Computed values

amorphous Al2O3 with 7.2×10¹⁴ OH/cm², reaction SiH2Cl2 → SiH2Cl* + Cl* (with one of the surface's OH pulled off it and onto the Si, so that the unit has no bond to the surface), 1.11 nm² cell by r2SCAN+rVV10 (remark: not checked against measurements; a product has no bond to the surface, and might desorb; one patch of a glass that a learned potential made; other bonds change too; the slab has a lower form) -> reaction energy with the products still adsorbed, referenced to the separated reactants -0.98 eV
amorphous HfO2 with 6.7×10¹⁴ OH/cm², HfCl4 adsorbed on a full inhibitor layer of acetylacetone (enol) (bound by Hacac + OH* → C5H7O2* + H2O; 3.3 per nm²), 1.19 nm² cell, gas at 10 Pa by transition-state theory on ωB97M-V//r2SCAN+rVV10 (remark: not checked against measurements; one patch of a glass that a learned potential made; the adsorbed precursor has a lower state, perhaps behind a barrier; with estimated vibrations) -> log10 θ_eq of the intact molecule at 250 °C, neglecting reactions -7.0
bare β-Mo2N(001) versus amorphous SiO2 with 4.1 OH per nm², initial uptake of HfCl4 with no inhibitor, precursor at 10 Pa by transition-state theory on rev-vdW-DF2//r2SCAN+rVV10 (no better than guessing on published processes) (remark: this method missed its lab check on sticking probabilities; first steps on ideal surfaces, not a film's selectivity; one patch of a glass that a learned potential made; the slab has a lower form; this approach missed its lab check on selectivity; uptake on Mo2N(001) may be too high) -> base-10 logarithm of the Mo2N(001)-to-SiO2 uptake rate ratio at 150 °C 0.1, base-10 logarithm of the Mo2N(001)-to-SiO2 uptake rate ratio at 250 °C 0.4, base-10 logarithm of the Mo2N(001)-to-SiO2 uptake rate ratio at 350 °C 1
bare W(110), MoCl5 adsorbed on a full inhibitor layer of (3-aminopropyl)triethoxysilane (bound by APTES → SiC7H18NO2* + C2H5O*; 1.3 per nm²), 1.48 nm² cell by r2SCAN+rVV10 (remark: the adsorbed precursor is ionized, so this holds only at about one per cell; the reference layer relaxed to a lower form) -> d_min(Mo_molecule–H_inhibitor) 3.02 Å, elevation of the precursor's Mo above the highest non-hydrogen atom of the undisturbed layer 0.9 Å, q_Bader of the adsorbed molecule -0.90 e
Si(100)-(2×1), with one NH2 and one H on each dimer, and every NH2 on the same side of the row, reaction N-H* + MoCl5 → N-MoCl4* + HCl, 1.18 nm² cell, gas at 10 Pa by transition-state theory on optB88-vdW//r2SCAN+rVV10 (remark: r2SCAN+rVV10 missed its lab check on sticking probabilities; a higher saddle may lie on the way; other bonds change too; the adsorbed by-product has given its proton to another atom; the saddle covers only part of the step; the saddle may be that of another motion) -> log10(k_−1/s⁻¹) for the reverse step at 250 °C 11.6
bare CoSi2(111) with the surface stacking sequence Si/Co/Si, reaction MoCl5 → MoCl4* + Cl* at a full inhibitor layer of aniline (bound by aniline → C6H6N* + H*; 3.6 per nm²), 1.10 nm² cell by r2SCAN+rVV10 (remark: not checked against measurements; an unconfirmed saddle; the adsorbed precursor is ionized, so this holds only at about one per cell) -> ΔE‡ (from the adsorbed state) 0.30 eV
bare ruthenium(0001), reaction HfCl4 → HfCl4* (between the inhibitors) at a full inhibitor layer of ethanol (bound by EtOH → C2H5O* + ½ H2; 5.7 per nm²), 1.57 nm² cell, gas at 10 Pa by transition-state theory on rev-vdW-DF2//r2SCAN+rVV10 (remark: not checked against measurements; from a constrained structure, not a true saddle; the inhibitors move aside, over an unknown barrier; the top may be a constrained point on the way into the layer; with estimated vibrations) -> activation energy for reaction out of the adsorbed state from the Arrhenius equation at 250 °C 0.32 eV, log10(k/s⁻¹) from the adsorbed state at 250 °C 9.0
bare cubic TaN(100), distorted, reaction EtOH → OEt* + H* (by O-H scission, with the H going to the surface's N; EtOH = ethanol), 1.54 nm² cell by rev-vdW-DF2//r2SCAN+rVV10 (remark: not checked against measurements; a structure isn't fully relaxed; its electronic state is in doubt; the ideal slab's distortion is peculiar to this cell) -> reaction energy with the products still adsorbed, referenced to the separated reactants -1.61 eV